## tetragonal Sr3ZnON2 (space group P4/mmm, No. 123)
r2SCAN meta-GGA results
ε(0): 17.4

## tetragonal InAlSb2 (indium aluminum antimonide) (space group I-42d, No. 122)
r2SCAN and r2SCAN+rVV10 results
ε(0): 13.7